Calculated properties

compound & symmetry & observed & theory & elastic shear modulus [GPa] & Young's modulus [GPa] & Poisson's ratio σ & volumetric mass density [g/cm^3] & modulus of hydrostatic compression [GPa] & A$_{U}$ \\
\hline
cubic Rh$_{2}$Zr$_{4}$N & Fd-3m & - & r²SCAN & 66.0 & 176 & 0.33 & 8.16 & 176 & 0.14 \\
monoclinic ZnY$_{6}$Te$_{3}$Se$_{2}$ & C2/m & - & r2SCAN+rVV10 & 40.5 & 101 & 0.25 & 5.91 & 67.6 & 1.2 \\
monoclinic Fe$_{3}$GeC & C2/c & - & r²SCAN & 58.6 & 156 & 0.33 & 7.49 & 152 & 1.4 \\
orthorhombic CrPO$_{4}$ & Pnma & - & r2SCAN+U & 85.2 & 210 & 0.23 & 3.86 & 126 & 0.40 \\
orthorhombic Sn$_{2}$Ga$_{2}$Ba$_{3}$ & Immm & - & r²SCAN & 22.5 & 55.1 & 0.23 & 5.33 & 33.6 & 0.31 \\
BaPt2ZnSn & I-4m2 & - & r²SCAN & 20.5 & 57.0 & 0.39 & 10.4 & 85.9 & 1.2 \\
hexagonal Tb$_6$FeBi$_2$ & P-62m, No. 189 & - & r2SCAN+rVV10 & 31.0 & 79.3 & 0.28 & 9.45 & 59.2 & 0.54 \\
ZnV3O7 & Pnma & - & r2SCAN+U & 38.0 & 98.5 & 0.30 & 4.09 & 76.5 & 1.8 \\
Ti2ZnAl & P4/mmm & - & r²SCAN & 73.6 & 182 & 0.24 & 4.94 & 116 & 0.97 \\
TmRhAl & Pnma & - & r²SCAN & 38.8 & 105 & 0.36 & 9.01 & 121 & 1.0 \\
tetragonal Au$_{2}$Ca$_{5}$N$_{4}$ & P4/ncc & - & r²SCAN & 34.7 & 89.8 & 0.29 & 5.23 & 70.9 & 0.52 \\
tetragonal GaCu$_{2}$BaS$_{4}$ & I-42m & - & r²SCAN & 22.3 & 60.0 & 0.34 & 4.54 & 60.0 & 0.66 \\
tetragonal Zn$_{3}$PtY$_{4}$ & P4/mmm & - & r²SCAN & 37.9 & 97.3 & 0.28 & 6.98 & 74.4 & 0.32 \\
triclinic Sn$_{4}$TiO$_{10}$ & P-1 & - & r²SCAN & 102 & 264 & 0.29 & 6.43 & 208 & 1.6 \\
triclinic C$_{12}$H$_{30}$N$_{4}$O$_{4}$ & P-1 & - & r2SCAN+rVV10 & 6.8 & 18.0 & 0.33 & 1.29 & 14.2 & 6.3 \\
orthorhombic Ag$_{3}$MgSr$_{4}$ & Pmm2 & - & r²SCAN & 12.1 & 31.5 & 0.30 & 4.33 & 26.3 & 0.71 \\
cubic InCu$_{6}$Y$_{12}$ & Im-3 & - & r²SCAN & 30.8 & 78.5 & 0.28 & 5.37 & 58.6 & 0.01 \\
HfGa2 & I41/amd & - & r²SCAN & 71.8 & 178 & 0.24 & 10.2 & 115 & 0.08 \\
cubic CsBC$_{3}$ClF$_{9}$ & P2$_{1}$3 & - & r²SCAN & 4.9 & 12.4 & 0.28 & 2.81 & 9.4 & 0.27 \\
La2HfRh4Ge3 & P-4m2 & - & r²SCAN & 45.7 & 123 & 0.35 & 9.39 & 137 & 0.20 \\
tetragonal Zn$_{2}$Pt$_{9}$Fe & P4/mmm & - & r²SCAN & 81.8 & 220 & 0.35 & 18.3 & 240 & 0.45 \\
Na2MoO4 & Fddd & Na2MoO4 (cubic, H1_1 type, Fd-3m): density = 3.6 g/cm³ & r²SCAN & 14.8 & 39.4 & 0.33 & 3.27 & 36.6 & 6.5 \\
rhombohedral Ir$_{3}$LaBa$_{2}$O$_{12}$ & R-3m & - & r²SCAN & 50.5 & 132 & 0.31 & 7.84 & 113 & 0.30 \\
orthorhombic CoPuC$_{2}$ & Amm2 & - & r²SCAN & 97.3 & 244 & 0.26 & 11 & 159 & 0.50 \\
Rh4PdPt3 & C2/m & - & r²SCAN & 107 & 282 & 0.31 & 15.8 & 253 & 0.32 \\
Ta4GaC2As & P-6m2 & - & r²SCAN & 126 & 316 & 0.26 & 13 & 216 & 0.55 \\
monoclinic AlGaIrCa & C2/m & - & r²SCAN & 38.6 & 96.2 & 0.25 & 6.94 & 60.1 & 0.84 \\
MgSiF6 & R-3 & - & r²SCAN & 44.7 & 91.9 & 0.03 & 3.08 & 27.3 & 2.5 \\
monoclinic Tl$_{2}$CO$_{3}$ & C2/m & density = 7.11 g/cm³ (monoclinic, 298 K) & r2SCAN+rVV10 & 10.0 & 26.4 & 0.32 & 7.60 & 24.8 & 1.1 \\
Sr2Zn2O2SeS & P3m1 & - & r²SCAN & 31.9 & 82.5 & 0.29 & 4.68 & 65.2 & 0.06 \\
monoclinic Al$_{7}$Ga$_{4}$La$_{3}$ & C2/m & - & r²SCAN & 51.6 & 126 & 0.22 & 5.11 & 73.8 & 0.31 \\
orthorhombic ZnMg$_{2}$O$_{3}$ & Cmc2$_{1}$ & - & r²SCAN & 47.4 & 127 & 0.34 & 3.80 & 132 & 0.05 \\